First-principles data

DFT (r2SCAN) predicts that the (11-20) surface of CsNaCd2Sb2 [P-3m1] (12.1 Å film) has a nearest-neighbor distance averaged over all atoms of 3.078 Å, a film thickness t from the outermost nuclear positions of 10.33 Å and a min. internuclear distance of 2.835 Å.
HISS predicts that MnCoO4 [C2/m] has a net magnetic moment μ of 0.67 μ_B/atom.
DFT (r2SCAN) predicts that Zn<sub>2</sub>PBr [I-42d, tetragonal] has an a of 5.705 Å and a c of 11.52 Å.
hybrid DFT (HSE06) predicts that a (100)-oriented surface of cadmium zinc telluride (CdZn<sub>2</sub>Te<sub>3</sub>) [Cmc2<sub>1</sub>, orthorhombic] (13.1 Å thin film) has an IP of 5.88 eV.
EAM (force field) predicts that intermetallic FePtCu<sub>2</sub> [P4mm, tetragonal] has a lowest zone-center optical phonon frequency (negative if imaginary) of 99.96 1/cm.
hybrid DFT (HSE06) gives GaAl<sub>4</sub>B<sub>7</sub>P<sub>12</sub> [P3m1, trigonal] (widely separated impurity pair) an a of 6.889 Å, a c of 17.54 Å and a shortest Ga···Ga pair distance d<sub>min</sub> of 5.859 Å.
hybrid DFT (HSE06) predicts that Sr substituting for Ba (SrBa) in barium magnesium zinc silicide (Ba<sub>2</sub>MgZn<sub>3</sub>Si<sub>4</sub>) [P-4m2, tetragonal] (on 1 of 8 sublattice sites) has a density of states within about 0.4 eV of the Fermi energy of 0.189 states/eV per atom.
MACE-MPA-0 (machine-learned potential) predicts that a neutral O monovacancy (VO) (site 3 of 8) in Ti<sub>3</sub>SiO<sub>8</sub> [Cm, monoclinic] (36-atom cell, chemical potentials of the pure elements) has a formation enthalpy of 4.74 eV.
hybrid DFT (HSE06) gives Ni3Au2In2 [R-3m] a density of states within about 0.4 eV of the Fermi energy of 0.398 states/eV per atom.
HISS gives P substituting for S (PS) in palladium sulfide (Pd<sub>3</sub>S) [Cmcm, orthorhombic] (on 1 of 8 sublattice sites) a density of states within about 0.4 eV of the Fermi energy of 0.271 states/eV per atom.
hybrid DFT (HSE06) gives the (100) surface of Pd2CuIn [I4/mmm] (4.1 Å film) (remark: doubtful) a density of states within about 0.2 eV of the Fermi energy of 0.231 states/eV per atom.
PBEsol0 predicts that a neutral Se monovacancy (VSe) in lithium cadmium aluminum selenide (LiCd<sub>2</sub>AlSe<sub>4</sub>) [I-4, tetragonal] (supercell of 40 atoms) has a computed largest gap near E<sub>F</sub> of 3.052 eV and a computed gap between the highest occupied and lowest unoccupied levels of 3.052 eV.
DFT (LDA) gives the (100) surface of IrCo7Ni2 [C2/m] (6.2 Å film) a density of states within about 0.2 eV of the Fermi energy of 1.472 states/eV per atom, a spin polarisation near the Fermi level of -51.63 % and a largest on-site spin moment of 1.773 Bohr magnetons.
DFT (PBEsol) predicts that a neutral Ca-on-Pd antisite in Ca3Pd2 [R-3] (30-atom cell, Pd-rich) has a formation enthalpy of 3.59 eV.
DFT (PBEsol) predicts that Ba<sub>4</sub>SbBr<sub>5</sub> [C2/m, monoclinic] has a computed band gap of 1.63 eV.
hybrid DFT (HSE06) predicts that V<sub>7</sub>Nb<sub>7</sub>Ta<sub>7</sub>C<sub>12</sub>P<sub>2</sub> [P1, triclinic] (mid pair) (remark: doubtful: it includes the strain energy of another functional's geometry) has a binding energy E<sub>b</sub> of the defect pair (negative for attraction) of -0.013 eV.
hybrid DFT (HSE06) predicts that intermetallic Cr<sub>2</sub>Co<sub>2</sub>NiPt<sub>3</sub> [Fmmm, orthorhombic] (remark: doubtful: the cell isn't fully relaxed) has a volume of 14.1 Å³ per atom.
DFT (PBEsol) predicts that a (100)-oriented surface of strontium palladium phosphide (Sr<sub>3</sub>PdP<sub>4</sub>) [Immm, orthorhombic] (11.5 Å thin film) has a work function φ of 3.43 eV.
MS1 predicts that WNb<sub>5</sub>CN<sub>5</sub> [Cm, monoclinic] has a density of states within about 0.4 eV of the Fermi energy of 0.209 states/eV per atom.
WC predicts that a neutral Ge monovacancy (VGe) (site 3 of 3) in calcium rhodium germanide (CaRhGe<sub>2</sub>) [C2/m, monoclinic] (supercell of 32 atoms) has a density of states within about 0.4 eV of the Fermi energy of 0.503 states/eV per atom.
hybrid DFT (HSE06) gives the (001) surface of Hf2Pt3 [I4/mmm] (7.3 Å film) (remark: doubtful) a work function φ of 5.09 eV.
TASK gives a (11-20)-oriented surface of lead tin sulfide (Pb<sub>4</sub>SnS<sub>5</sub>) [R-3m, rhombohedral] (8.3 Å thin film) a CBM depth below vacuum of 2.42 eV.
r²SCAN+rVV10 predicts that intermetallic MnIr<sub>2</sub>Al<sub>3</sub> [P4/mmm, tetragonal] has a density of states within about 0.2 eV of the Fermi energy of 0.285 states/eV per atom, a spin polarisation near the Fermi level of -14.54 % and a largest on-site spin moment of 2.982 Bohr magnetons.
AK13 gives scandium gallium chromium oxide (ScGa<sub>2</sub>CrO<sub>6</sub>) [R3, rhombohedral] (remark: doubtful) a hole eff. mass (directional harmonic avg.) of 3.624 m₀.
TASK gives Ag substituting for Cd (AgCd) in ordered Cd<sub>0.25</sub>Zn<sub>0.75</sub>O [Pmn2<sub>1</sub>, orthorhombic] (on 1 of 4 sublattice sites) a total spin moment per cell of 1 Bohr magnetons and a largest on-site spin moment of 0.267 Bohr magnetons.
rVV10 gives a sheet of W3Mo2S5Se5 [Cm] (2 layers) (remark: doubtful) a CBM depth below vacuum of 4.00 eV.
hybrid DFT (HSE06) predicts that neutral S on the Si site (SSi) in Cs<sub>2</sub>SiS<sub>3</sub> [C2/m, monoclinic] (supercell of 36 atoms) has an average outward relaxation of the first-neighbor shell around the defect of 0.167 Å and a maximum atomic displacement in the host lattice of 0.427 Å.
PET-MAD-S 1.6 (machine-learned potential) predicts that Br substituting for Se (BrSe) in Cd<sub>5</sub>MgSeTe<sub>5</sub> [Pm, monoclinic] (on 1 of 4 sublattice sites) has a substitution energy E<sub>sub</sub> of -0.01 eV.
DFT (r2SCAN) gives neutral Ni on the Ti site (NiTi) (next to 4 Co, 2 Ni and 5 Si) in titanium cobalt nickel silicide (Ti<sub>2</sub>CoNiSi<sub>2</sub>) [Pmc2<sub>1</sub>, orthorhombic] (supercell of 24 atoms) an average outward relaxation of the first-neighbor shell around the defect of -0.028 Å and a maximum atomic displacement in the host lattice of 0.084 Å.
PET-MAD-S 1.6+D3(BJ) (machine-learned potential) predicts that In substituting for Cd (InCd) in radium cadmium antimonide (RaCd<sub>2</sub>Sb<sub>2</sub>) [P-3m1, trigonal] (on 1 of 12 sublattice sites) has a substitution energy E<sub>sub</sub> of 0.16 eV.
r²SCAN+rVV10 gives Zn substituting for Li (ZnLi) in lithium scandium titanium oxide (LiScTi<sub>2</sub>O<sub>6</sub>) [Pmc2<sub>1</sub>, orthorhombic] (on 1 of 4 sublattice sites) a total spin moment per cell of 1 Bohr magnetons and a largest on-site spin moment of 0.144 Bohr magnetons.
vdW-DF2 gives a (100)-oriented surface of Ni<sub>2</sub>YLa<sub>2</sub>B<sub>2</sub>N<sub>3</sub> [I4/mmm, tetragonal] (5.5 Å thin film) (remark: doubtful) a density of states within about 0.2 eV of the Fermi energy of 0.587 states/eV per atom.